At the PBE+U level, MnSr3O4F (Cc, no. 9) shows an a-axis lattice constant of 13.52 Å, a cell length b of 6.889 Å, a unit-cell parameter c of 6.839 Å and a lattice angle β of the conventional cell of 119.6 deg.